DFT results

PBEsol on rescaled r2SCAN geometries run on hexagonal Re (P63/mmc), freestanding (10-11) thin film (t = 0.63 nm), 6 atomic layers, both faces Re-terminated and cut 0.35 Å above the next layer (remark: not checked against measurements) finished: excess energy over the bulk crystal (0 K) = 1.084 eV/atom, excess energy per nominal surface area (0 K) = 3.76 J/m²
r2SCAN meta-GGA run on cubic AuAl2 (Fm-3m), unsupported Ø 0.57 nm nanowire with [110] axial orientation, made, 6 atoms per repeat, as Al4Au2 (remark: not checked against measurements; partly reconstructed from the ideal cut; magnetic here, unlike the bulk, perhaps spuriously) finished: excess energy over the bulk crystal (0 K) = 1.157 eV/atom, excess energy per nominal surface area (0 K) = 1.46 J/m²
r2SCAN meta-GGA run on Ti (P63/mmc), free-standing 1.78 nm thick (10-11) film, 16 atomic layers, both faces Ti-terminated and cut 0.37 Å above the next layer (remark: not checked against measurements; magnetic here, unlike the bulk, perhaps spuriously) finished: excess energy over the bulk crystal (0 K) = 0.237 eV/atom, excess energy per nominal surface area (0 K) = 1.96 J/m²
RPBE on rescaled r2SCAN geometries run on cubic Al2Sc (Fd-3m), freestanding (111) thin film (t = 1.96 nm), 17 atomic layers, both faces Al-terminated and cut 1.64 Å above the next Sc layer (remark: not checked against measurements) finished: excess energy over the bulk crystal (0 K, surplus atoms referred to Al metal) = 0.097 eV/atom, excess energy per nominal surface area (0 K, surplus atoms referred to Al metal) = 0.82 J/m²
r2SCAN meta-GGA run on orthorhombic PtSi (Pnma), unsupported Ø 1.17 nm nanowire with [100] axial orientation, made, 40 atoms per repeat, as Pt20Si20 (remark: not checked against measurements; partly reconstructed from the ideal cut) finished: excess energy over the bulk crystal (0 K) = 0.470 eV/atom, excess energy per nominal surface area (0 K) = 1.46 J/m²
PBEsol on rescaled r2SCAN geometries run on cubic Mo3Al (Pm-3n), unsupported Ø 0.97 nm nanowire with [100] axial orientation, made, 24 atoms per repeat, as Al6Mo18 (remark: not checked against measurements) finished: excess energy over the bulk crystal (0 K) = 1.276 eV/atom, excess energy per nominal surface area (0 K) = 3.30 J/m²
RPBE on rescaled r2SCAN geometries run on cubic PtAl2 (Fm-3m), unsupported Ø 0.47 nm nanowire with [100] axial orientation, made, 6 atoms per repeat, as Al4Pt2 (remark: not checked against measurements) finished: excess energy over the bulk crystal (0 K) = 1.253 eV/atom, excess energy per nominal surface area (0 K) = 1.35 J/m²
RPBE on rescaled r2SCAN geometries run on cubic IrAl (Pm-3m), unsupported Ø 2.44 nm nanowire with [100] axial orientation, made, 104 atoms per repeat, as Al52Ir52 (remark: not checked against measurements) finished: excess energy over the bulk crystal (0 K) = 0.300 eV/atom, excess energy per nominal surface area (0 K) = 2.13 J/m²
RPBE on rescaled r2SCAN geometries run on tetragonal Al3Zr (I4/mmm), unsupported Ø 1.36 nm nanowire with [110] axial orientation, made, D023 structure, 48 atoms per repeat, as Al36Zr12 (remark: not checked against measurements) finished: excess energy over the bulk crystal (0 K) = 0.489 eV/atom, excess energy per nominal surface area (0 K) = 1.52 J/m²
r2SCAN meta-GGA run on orthorhombic IrSi (Pnma), freestanding (001) thin film (t = 1.88 nm), 24 atomic layers, both faces Si-terminated and cut 0.89 Å above the next Ir layer (remark: not checked against measurements) finished: excess energy over the bulk crystal (0 K) = 0.224 eV/atom, excess energy per nominal surface area (0 K) = 2.38 J/m²
PBEsol on rescaled r2SCAN geometries run on trigonal Ni2Al3 (P-3m1), freestanding (11-20) thin film (t = 1.4 nm), 7 atomic layers (remark: not checked against measurements) finished: excess energy over the bulk crystal (0 K) = 0.227 eV/atom, excess energy per nominal surface area (0 K) = 1.89 J/m²
r2SCAN on rescaled PBEsol geometries run on cubic Co (Fm-3m), unsupported Ø 0.83 nm nanowire with [111] axial orientation, made, 31 atoms per repeat (remark: not checked against measurements) finished: excess energy over the bulk crystal (0 K) = 0.926 eV/atom, excess energy per nominal surface area (0 K) = 2.87 J/m²
r2SCAN meta-GGA run on cubic OsAl (Pm-3m), unsupported Ø 0.8 nm nanowire with [110] axial orientation, made, 16 atoms per repeat, as Al8Os8 (remark: not checked against measurements; partly reconstructed from the ideal cut; magnetic here, unlike the bulk, perhaps spuriously) finished: excess energy over the bulk crystal (0 K) = 1.200 eV/atom, excess energy per nominal surface area (0 K) = 2.87 J/m²
PBEsol on rescaled r2SCAN geometries run on hexagonal Al3Ir (P63/mmc), freestanding (10-10) thin film (t = 0.46 nm), 4 atomic layers, both faces Al-terminated (remark: not checked against measurements; partly reconstructed from the ideal cut) finished: excess energy over the bulk crystal (0 K, surplus atoms referred to Al metal) = 0.626 eV/atom, excess energy per nominal surface area (0 K, surplus atoms referred to Al metal) = 1.52 J/m²
r2SCAN meta-GGA run on tetragonal TaAs (I41md), unsupported Ø 1.86 nm nanowire with [100] axial orientation, made, 54 atoms per repeat, as Ta27As27 (remark: not checked against measurements; partly reconstructed from the ideal cut; magnetic here, unlike the bulk, perhaps spuriously) finished: excess energy over the bulk crystal (0 K) = 0.523 eV/atom, excess energy per nominal surface area (0 K) = 2.25 J/m²
RPBE on rescaled r2SCAN geometries run on trigonal Cu2Al3 (P-3m1), freestanding (0001) thin film (t = 1 nm), 10 atomic layers, both faces Al-terminated and cut 0.95 Å above the next Cu layer (remark: not checked against measurements) finished: excess energy over the bulk crystal (0 K) = 0.203 eV/atom, excess energy per nominal surface area (0 K) = 1.08 J/m²
PBEsol on rescaled r2SCAN geometries run on trigonal Pt2Al3 (P-3m1), unsupported Ø 0.97 nm nanowire with [0001] axial orientation, made, 24 atoms per repeat, as Al14Pt10 (remark: not checked against measurements) finished: excess energy over the bulk crystal (0 K, surplus atoms referred to Pt metal) = 0.674 eV/atom, excess energy per nominal surface area (0 K, surplus atoms referred to Pt metal) = 1.64 J/m²
PBEsol on rescaled r2SCAN geometries run on cubic OsSi (Pm-3m), freestanding (110) thin film (t = 3.95 nm), 19 atomic layers (remark: not checked against measurements) finished: excess energy over the bulk crystal (0 K) = 0.083 eV/atom, excess energy per nominal surface area (0 K) = 2.06 J/m²
PBEsol on rescaled r2SCAN geometries run on trigonal Ta2N (P-3m1), unsupported Ø 0.44 nm nanowire with [10-10] axial orientation, made, 6 atoms per repeat, as Ta4N2 (remark: not checked against measurements) finished: excess energy over the bulk crystal (0 K) = 2.478 eV/atom, excess energy per nominal surface area (0 K) = 3.28 J/m²
PBEsol on rescaled r2SCAN geometries run on orthorhombic TiSi2 (Cmcm), unsupported Ø 1.36 nm nanowire with [100] axial orientation, made, 36 atoms per repeat, as Ti12Si24 (remark: not checked against measurements) finished: excess energy over the bulk crystal (0 K) = 0.531 eV/atom, excess energy per nominal surface area (0 K) = 2.06 J/m²
RPBE on rescaled r2SCAN geometries run on cubic HfN (Fm-3m), unsupported Ø 0.44 nm nanowire with [100] axial orientation, made, 6 atoms per repeat, as Hf3N3 (remark: not checked against measurements; run without spin, though it may be magnetic) finished: excess energy over the bulk crystal (0 K) = 1.346 eV/atom, excess energy per nominal surface area (0 K) = 2.03 J/m²
PBEsol on rescaled r2SCAN geometries run on cubic ScAl (Pm-3m), unsupported Ø 0.78 nm nanowire with [110] axial orientation, made, 12 atoms per repeat, as Al6Sc6 (remark: not checked against measurements) finished: excess energy over the bulk crystal (0 K) = 1.026 eV/atom, excess energy per nominal surface area (0 K) = 1.71 J/m²
RPBE on rescaled r2SCAN geometries run on cubic TaN (Fm-3m), freestanding (110) thin film (t = 1.09 nm), 7 atomic layers (remark: not checked against measurements) finished: excess energy over the bulk crystal (0 K) = 0.189 eV/atom, excess energy per nominal surface area (0 K) = 1.53 J/m²